Simulation summary

| crystal | theory | remark | result |
|---|---|---|---|
| film of Hf(10$\bar{1}$0) [P6$_3$/mmc] on 4H SiC(10$\bar{1}$0) | r2SCAN+rVV10 with HSE06 band edges | this method failed a lab check: a barrier's change between two metals on one substrate | Schottky barrier to the conduction band 1.59 eV; Schottky barrier to the valence band 1.55 eV |
| film of Nb$_4$AlC$_3$(0001) [P6$_3$/mmc] on MoS$_2$(0001) [P6$_3$/mmc] | r2SCAN+rVV10 with HSE06 band edges | this method failed a lab check: a barrier's change between two metals on one substrate | Schottky barrier to the conduction band 0.576 eV; Schottky barrier to the valence band 0.870 eV |
| Y5Si3 on Ge(001) | r2SCAN with HSE06 band edges | - | Schottky barrier to the conduction band 0.216 eV; Schottky barrier to the valence band 0.436 eV |
| Pd(001)/HfSiO$_4$(101) stack | r2SCAN+rVV10 with HSE06 band edges | - | Schottky barrier to the conduction band 4.29 eV |
| P42/mnm TaO2(100) on R-3m MgCN2(01-12) | r2SCAN+rVV10 with HSE06 band edges | this method failed a lab check: a barrier's change between two metals on one substrate | Schottky barrier to the conduction band 1.81 eV; Schottky barrier to the valence band 3.22 eV |
| film of MgAu(110) [Pm$\bar{3}$m] on PbTiO$_3$(100) [P4mm] | r2SCAN+rVV10 with HSE06 band edges | this method failed a lab check: a barrier's change between two metals on one substrate | Schottky barrier to the conduction band 0.261 eV; Schottky barrier to the valence band 2.60 eV |
| Fm-3m TaN(100) on I-42m Zr3GeO8(001) | r2SCAN+rVV10 with HSE06 band edges | this method failed a lab check: a barrier's change between two metals on one substrate | Schottky barrier to the conduction band 1.58 eV; Schottky barrier to the valence band 4.13 eV |
| film of V(110) [Im$\bar{3}$m] on SiS$_2$(110) [Ibam] | r2SCAN+rVV10 with HSE06 band edges | this method failed a lab check: a barrier's change between two metals on one substrate | Schottky barrier to the conduction band 1.70 eV; Schottky barrier to the valence band 2.18 eV |
| film of SrAg$_5$(0001) [P6/mmm] on CaNb$_2$O$_4$(010) [Pbcm] | r2SCAN+rVV10 with HSE06 band edges | this method failed a lab check: a barrier's change between two metals on one substrate | Schottky barrier to the conduction band 2.07 eV; Schottky barrier to the valence band 0.0209 eV |
| Cu(001) on HfO2(210) (polar orthorhombic hafnia structure) | r2SCAN+rVV10 with HSE06 band edges | - | Schottky barrier to the conduction band 2.69 eV |
| Fm-3m CoSi2(111) on P-3m1 SnSe2(0001) | r2SCAN+rVV10 with HSE06 band edges | this method failed a lab check: a barrier's change between two metals on one substrate | Schottky barrier to the conduction band 0.186 eV; Schottky barrier to the valence band 1.08 eV |
| Pm-3m NdZn(100) on I-42m Zr3GeO8(001) | r2SCAN+rVV10 with HSE06 band edges | this method failed a lab check: a barrier's change between two metals on one substrate; 4f levels left out | Schottky barrier to the conduction band 0.562 eV; Schottky barrier to the valence band 5.15 eV |